When the reaction MoOF3* + H2 → MoHF3(OH)* on amorphous HfO2 with 6.7 OH per nm², carrying the product of O-H* + MoOF4 → O-MoOF3* + HF (in-plane cell area 1.19 nm²) is calculated with rev-vdW-DF2//r2SCAN+rVV10 (remark: not checked against measurements; one patch of a glass that a learned potential made; the precursor's own reaction is doubtful), the activation energy E_a referenced to the adsorbed state is 1.91 eV, the transition-state energy referenced to the reactants at infinite separation is 1.83 eV and the ΔE_r for forming the adsorbed products from the non-interacting reactants is 0.73 eV.